Within DFT-r2SCAN, Cr₂PaWO₈ [P2] is found to have a net moment of 0.00 μB per atom.
Fe2Mo4O15 [P-6] was studied in r²SCAN+U, where its net moment equals 0.00 μB per atom.
Within HSE06+D3, WICl₂ [Amm2] is found to have a net moment of 0.00 μB per atom.
Within DFT-PBE, Sc₂Te [P-3m1] is found to have a net moment of 0.35 μB per atom.
Within DFT-r2SCAN, clinopyroxene NaScGe₂O₆ is found to have a net moment of 0.00 μB per atom.
SrLu₂Se₄ [Pnma] was studied in r²SCAN+rVV10, where its net moment equals 0.00 μB per atom.
Within r²SCAN+rVV10, SrCuScS₃ [Cmcm] is found to have a net moment of 0.00 μB per atom.
Within DFT-PBEsol, HfRe₂ [P6₃/mmc] is found to have a net moment of 0.00 μB per atom.